Simulation summary

Si–O bond-breaking reaction of the SiO2 model cluster Si(OH)2F-OSiH3 with HF and HCl in water, 3 further explicit waters, etchant at 1 mol/L, its parts already together, associative path / LC-ωPBE-D3(BJ)/SMD//B3LYP-D4 (remark: this method missed its lab check; in ωB97M-V/SMD it lies below a neighboring minimum, so is no barrier from that side) / Gibbs free energy of TS3 (Si-O bond cleavage) relative to the separated reactants at 25 °C 39.0 kJ mol⁻¹
Si-Si bond-breaking attack of HF2⁻(aq) on the SiH2(SiH3)-SiH3 cluster model of silicon, 3 further explicit waters, etchant at 1 mol/L, associative path / LC-ωPBE-D3(BJ)/SMD//B3LYP-D4 (remark: this method missed its lab check; in ωB97M-V/SMD it lies below a neighboring minimum, so is no barrier from that side) / Gibbs free energy of TS3 (Si–F bond formation with H transfer) relative to the separated reactants at 25 °C 122.5 kJ mol⁻¹
Ge-Si bond oxidation in an aqueous medium with H2O2 as the oxidizing agent (SiGe represented by a Ge(OH)2F-SiH3 cluster), 3 further explicit waters, etchant at 1 mol/L, multistep oxidation / LC-ωPBE-D3(BJ)/SMD//B3LYP-D4 (remark: this method missed its lab check; in ωB97M-V/SMD it lies below a neighboring minimum, so is no barrier from that side) / ΔG‡ for H transfer via TS3 measured from the separated reactants at 25 °C 2.8 kJ mol⁻¹
the aqueous cleavage of the Si-N bond of Si(OH)3-NH2 (a cluster model of silicon nitride) by F⁻, 2 further explicit waters, etchant at 1 mol/L, associative path / LC-ωPBE-D3(BJ)/SMD//B3LYP-D4 (remark: this method missed its lab check; in ωB97M-V/SMD it lies below a neighboring minimum, so is no barrier from that side) / ΔG‡ for H transfer via TS3 measured from the separated reactants at 25 °C 22.5 kJ mol⁻¹
ethylenediamine-promoted Si–O bond hydrolysis of the SiO2 cluster model Si(OSiH3)F2-OSiH3 in water, 3 further explicit waters, etchant at 1 mol/L, associative path / LC-ωPBE-D3(BJ)/SMD//B3LYP-D4 (remark: this method missed its lab check; in ωB97M-V/SMD it lies below a neighboring minimum, so is no barrier from that side) / ΔG‡ for H transfer via TS3 measured from the separated reactants at 25 °C -24.3 kJ mol⁻¹
Sn–O bond cleavage by H3PO4 in the tin silicate cluster model Sn(OH)3-OSi(OH)3 in aqueous solution, 3 further explicit waters, etchant at 1 mol/L, a path on which the metal first binds the new group / PBE0-D3(BJ)/SMD//B3LYP-D4 (remark: this method missed its lab check; the vibrations don't confirm a saddle; includes the metal's uptake of water; the metal may hold too few waters; forms with a further bridge, which can be much lower, were left out) / Gibbs free energy of TS3 (Sn-O bond cleavage) relative to the separated reactants at 25 °C -17.0 kJ mol⁻¹
the aqueous cleavage of the Zr-O bond of Zr(OH)3-OSi(OH)3 (a cluster model of a silicate of Zr) by HCl, 3 further explicit waters, etchant at 1 mol/L, its parts already together, a path on which the metal first binds the new group / ωB97M-V/SMD//B3LYP-D4 (remark: this method missed its lab check; the vibrations don't confirm a saddle; includes the metal's uptake of water; the metal may hold too few waters; forms with a further bridge, which can be much lower, were left out) / Gibbs free energy of TS3 (Zr-O bond cleavage) relative to the separated reactants at 25 °C -9.9 kJ mol⁻¹
the aqueous cleavage of the Si-Si bond of SiH(SiH3)(OH)-SiH3 (a cluster model of silicon) by F⁻, 3 further explicit waters, etchant at 1 mol/L, associative path / ωB97M-V/C-PCM//B3LYP-D4 (remark: this method missed its lab check; in ωB97M-V/SMD it lies below a neighboring minimum, so is no barrier from that side) / ΔG‡ for H transfer via TS3 measured from the separated reactants at 25 °C 39.6 kJ mol⁻¹
cleavage of the Si-N bond in Si(NH2)(OH)2-NH2 (a Si3N4 model cluster) by aqueous F⁻, 3 further explicit waters, etchant at 1 mol/L, associative path / ωB97M-V/SMD//B3LYP-D4 (remark: this method missed its lab check; in ωB97M-V/SMD it lies below a neighboring minimum, so is no barrier from that side) / ΔG‡ for H transfer via TS3 measured from the separated reactants at 25 °C 31.3 kJ mol⁻¹
aqueous cleavage of the Si-O bond of Si(OH)2-O in the ring Si(OH)2O(Si(OH)2O)3 (a cluster model of SiO2) by HF2⁻, 3 further explicit waters, etchant at 1 mol/L, associative path / r2SCAN-D4/SMD//B3LYP-D4 (remark: this method missed its lab check; in ωB97M-V/SMD it lies below a neighboring minimum, so is no barrier from that side) / ΔG‡ for H transfer via TS3 measured from the separated reactants at 25 °C -2.0 kJ mol⁻¹ / G(TS4) − G(separated reactants) for Si-O cleavage at 25 °C -0.7 kJ mol⁻¹
aqueous cleavage of the Sn-O bond of Sn(CH3)(OH)2-OSn(OH)2CH3 (a cluster model of a tin-oxo resist) by two HF, 3 further explicit waters, etchant at 1 mol/L, its parts already together, a path on which the metal first binds the new group / ωB97M-V/C-PCM//B3LYP-D4 (remark: this method missed its lab check; no saddle was found, so a constrained structure stands in for it; includes the metal's uptake of water; the metal may hold too few waters; forms with a further bridge, which can be much lower, were left out) / free energy of the Sn–F bond-forming transition state TS3 relative to the isolated reactants at 25 °C -22.1 kJ mol⁻¹
H3PO4-induced Si–O bond rupture in the HSQ model compound SiH2(OSiH3)–OSiH3 in aqueous media, 3 further explicit waters, etchant at 1 mol/L, associative path / r2SCAN-D4/SMD//B3LYP-D4 (remark: this method missed its lab check; in ωB97M-V/SMD it lies below a neighboring minimum, so is no barrier from that side) / Gibbs free energy of TS3 (Si-O bond cleavage) relative to the separated reactants at 25 °C 55.5 kJ mol⁻¹
the aqueous cleavage of the Zn-O bond of Zn(OH)(H2O)2-OGa(OH)2(H2O) (a cluster model of an oxide of In, Ga, Zn or Sn, such as IGZO or ITO) by oxalic acid, 3 further explicit waters, etchant at 1 mol/L, a path on which the metal first binds the new group / r2SCAN-D4/SMD//B3LYP-D4 (remark: this method missed its lab check; in ωB97M-V/SMD it lies below a neighboring minimum, so is no barrier from that side; a structure keeps a stray imaginary mode; includes the metal's uptake of water; the metal may hold too few waters; forms with a further bridge, which can be much lower, were left out) / ΔG‡ for H transfer via TS3 measured from the separated reactants at 25 °C -75.6 kJ mol⁻¹
aqueous cleavage of the Si-N bond of Si(NH2)3-NHSiH3 (a cluster model of silicon nitride) by water (helped by NH4⁺), 3 further explicit waters, etchant at 1 mol/L, associative path / ωB97M-V/C-PCM//B3LYP-D4 (remark: this method missed its lab check; in ωB97M-V/SMD it lies below a neighboring minimum, so is no barrier from that side) / ΔG‡ for H transfer via TS3 measured from the separated reactants at 25 °C -7.2 kJ mol⁻¹
the aqueous cleavage of the Si-N bond of Si(SiH3)(NH2)2-NHSiH3 (a cluster model of silicon-rich nitride) by F⁻, 3 further explicit waters, etchant at 1 mol/L, associative path / PBE0-D3(BJ)/SMD//B3LYP-D4 (remark: this method missed its lab check; the vibrations don't confirm a saddle) / Gibbs free energy of TS3 (Si-N bond cleavage) relative to the separated reactants at 25 °C 79.3 kJ mol⁻¹
aqueous Si–N cleavage of the Si(NH2)3-N(SiH3)2 cluster model of SiN_x with water as the reactant and H3PO4 as the promoter, 3 further explicit waters, etchant at 1 mol/L, associative path / ωB97M-V/C-PCM//B3LYP-D4 (remark: this method missed its lab check; in ωB97M-V/SMD it lies below a neighboring minimum, so is no barrier from that side) / ΔG‡ for H transfer via TS3 measured from the separated reactants at 25 °C -31.3 kJ mol⁻¹
aqueous cleavage of the Si-O bond of Si(OH)2-O in the ring Si(OH)2O(SiH2O)2 (a cluster model of strained SiO2) by HF with H3O⁺, 3 further explicit waters, etchant at 1 mol/L, its parts already together, associative path / PBE0-D3(BJ)/SMD//B3LYP-D4 (remark: this method missed its lab check; in ωB97M-V/SMD it lies below a neighboring minimum, so is no barrier from that side) / Gibbs free energy of TS3 (Si-O bond cleavage) relative to the separated reactants at 25 °C 48.5 kJ mol⁻¹
the aqueous oxidation of the Ga-P bond of Ga(OH)2(H2O)-PH2 (a cluster model of GaP) by Cl2, 3 further explicit waters, etchant at 1 mol/L, multistep oxidation / ωB97M-V/C-PCM//B3LYP-D4 (remark: this method missed its lab check; in ωB97M-V/SMD it lies below a neighboring minimum, so is no barrier from that side; the vibrations don't confirm a saddle; includes the metal's uptake of water; the metal may hold too few waters) / Gibbs energy of the third transition state relative to the separated reactants (Ga-Cl forms and P-Cl breaks, 25 °C) -226.6 kJ/mol
rupture of the Ge–H bond in GeH(GeH3)F-H (a cluster representing germanium) on reaction with OH⁻ in aqueous medium, 3 further explicit waters, etchant at 1 mol/L, associative path / ωB97M-V/SMD//B3LYP-D4 (remark: this method missed its lab check; in ωB97M-V/SMD it lies below a neighboring minimum, so is no barrier from that side) / ΔG‡ for H transfer via TS3 measured from the separated reactants at 25 °C 90.1 kJ mol⁻¹
Si–N scission of a water-solvated silicon nitride cluster (Si(NHSiH3)2(OH)-NHSiH3) by H3PO4 in combination with the H3O⁺ cation, 3 further explicit waters, etchant at 1 mol/L, its parts already together, associative path / LC-ωPBE-D3(BJ)/SMD//B3LYP-D4 (remark: this method missed its lab check) / Gibbs free energy of TS3 (Si-N bond cleavage) relative to the separated reactants at 25 °C -1.3 kJ mol⁻¹ / Gibbs energy ΔG of the post-reactive complex relative to the reactants at infinite separation (25 °C) -39.1 kJ mol⁻¹
aqueous cleavage of the Sn-O bond of Sn(CH3)(OH)2-OSn(OH)2CH3 (a cluster model of a tin-oxo resist) by HO2⁻ (keeping its O-O bond), 3 further explicit waters, etchant at 1 mol/L, a path on which the metal first binds the new group / ωB97M-V/SMD//B3LYP-D4 (remark: this method missed its lab check; no saddle was found, so a constrained structure stands in for it; includes the metal's uptake of water; the metal may hold too few waters; forms with a further bridge, which can be much lower, were left out) / Gibbs free energy of TS3 (Sn-O bond cleavage) relative to the separated reactants at 25 °C -11.8 kJ mol⁻¹
aqueous cleavage of the Si-O bond of SiF3-OSO2OH (a cluster model of SiO2 in sulfuric acid) by water (helped by H3PO4), 3 further explicit waters, etchant at 1 mol/L, associative path / PBE0-D3(BJ)/SMD//B3LYP-D4 (remark: this method missed its lab check; in ωB97M-V/SMD it lies below a neighboring minimum, so is no barrier from that side) / ΔG‡ for H transfer via TS3 measured from the separated reactants at 25 °C -51.2 kJ mol⁻¹
the aqueous cleavage of the Si-O bond of Si(OH)3-OH by HF with HCl, 3 further explicit waters, etchant at 1 mol/L, its parts already together, associative path / DLPNO-CCSD(T)/CBS//B3LYP-D4 plus ωB97M-V/SMD solvation (remark: this method missed its lab check) / Gibbs free energy of TS3 (Si-O bond cleavage) relative to the separated reactants at 25 °C 10.4 kJ mol⁻¹ / Gibbs energy ΔG of the post-reactive complex relative to the reactants at infinite separation (25 °C) -19.8 kJ mol⁻¹
Si-Si cleavage reaction between F⁻(aq) and the Si(SiH3)2(OH)-SiH3 cluster model of silicon, 6 further explicit waters, etchant at 1 mol/L, associative path / ωB97M-V/C-PCM//B3LYP-D4 (remark: this method missed its lab check; in ωB97M-V/SMD it lies below a neighboring minimum, so is no barrier from that side) / ΔG‡ for H transfer via TS3 measured from the separated reactants at 25 °C 46.6 kJ mol⁻¹
HF attack on GeH3-OH in water with cleavage of the Ge-O bond, 3 further explicit waters, etchant at 1 mol/L, associative path / DLPNO-CCSD(T)/CBS//B3LYP-D4 plus ωB97M-V/SMD solvation (remark: this method missed its lab check; no saddle was found, so a constrained structure stands in for it) / Gibbs free energy of TS3 (Ge-O bond cleavage) relative to the separated reactants at 25 °C 13.0 kJ mol⁻¹
the aqueous cleavage of the Si-Sn bond of SiH3-SnH3 (a cluster model of SiGeSn) by HF2⁻, 3 further explicit waters, etchant at 1 mol/L, associative path / PBE0-D3(BJ)/SMD//B3LYP-D4 (remark: this method missed its lab check; in ωB97M-V/SMD it lies below a neighboring minimum, so is no barrier from that side) / Gibbs free energy of TS3 (Si–F bond formation with H transfer) relative to the separated reactants at 25 °C 44.6 kJ mol⁻¹
H3PO4-assisted hydrolysis of the Si–O bond in the SiO2 cluster model Si(OH)3-OSiH3 in aqueous solution, 3 further explicit waters, etchant at 1 mol/L, associative path / LC-ωPBE-D3(BJ)/SMD//B3LYP-D4 (remark: this method missed its lab check; in ωB97M-V/SMD it lies below a neighboring minimum, so is no barrier from that side) / ΔG‡ for H transfer via TS3 measured from the separated reactants at 25 °C 70.7 kJ mol⁻¹ / G(TS4) − G(separated reactants) for Si-O cleavage at 25 °C 83.2 kJ mol⁻¹
HCl-mediated Ge–O cleavage of GeF3-OSiH3 in water (cluster model for the oxide of SiGe), 3 further explicit waters, etchant at 1 mol/L, its parts already together, associative path / PBE0-D3(BJ)/SMD//B3LYP-D4 (remark: this method missed its lab check; in ωB97M-V/SMD it lies below a neighboring minimum, so is no barrier from that side) / ΔG‡ for H transfer via TS3 measured from the separated reactants at 25 °C -30.9 kJ mol⁻¹ / Gibbs free energy of the fourth transition state (H transfer) relative to the separated reactants at 25 °C -15.0 kJ mol⁻¹
aqueous cleavage of the Zn-O bond of Zn(OH)(H2O)2-OSn(OH)3 (a cluster model of an oxide of In, Ga, Zn or Sn, such as IGZO or ITO) by HF with H3O⁺, 3 further explicit waters, etchant at 1 mol/L, its parts already together, a path on which the metal first binds the new group / r2SCAN-D4/SMD//B3LYP-D4 (remark: this method missed its lab check; no saddle was found, so a constrained structure stands in for it; includes the metal's uptake of water; the metal may hold too few waters; forms with a further bridge, which can be much lower, were left out) / Gibbs free energy of TS3 (Zn-O bond cleavage) relative to the separated reactants at 25 °C -109.2 kJ mol⁻¹
breaking of the W–O bond in the WO3 model compound WO2(OH)-OWO2OH by ethanoic acid under aqueous conditions, 3 further explicit waters, etchant at 1 mol/L, a path on which the metal first binds the new group / PBE0-D3(BJ)/SMD//B3LYP-D4 (remark: this method missed its lab check; no saddle was found, so a constrained structure stands in for it; includes the metal's uptake of water; the metal may hold too few waters; forms with a further bridge, which can be much lower, were left out) / Gibbs free energy of TS3 (W-O bond cleavage) relative to the separated reactants at 25 °C 23.4 kJ mol⁻¹
HF attack on SiH3-OH in water with cleavage of the Si-O bond, 3 further explicit waters, etchant at 1 mol/L, associative path / DLPNO-CCSD(T)/CBS//B3LYP-D4 plus ωB97M-V/SMD solvation (remark: this method missed its lab check; no saddle was found, so a constrained structure stands in for it) / Gibbs free energy of TS3 (Si-O bond cleavage) relative to the separated reactants at 25 °C 9.0 kJ mol⁻¹
aqueous cleavage of the Si-F bond of Si(OSiH3)3-F (a cluster model of fluorinated SiO2) by water, 3 further explicit waters, in pure water, associative path / r2SCAN-D4/SMD//B3LYP-D4 (remark: this method missed its lab check; in ωB97M-V/SMD it lies below a neighboring minimum, so is no barrier from that side) / ΔG‡ for H transfer via TS3 measured from the separated reactants at 25 °C 45.1 kJ mol⁻¹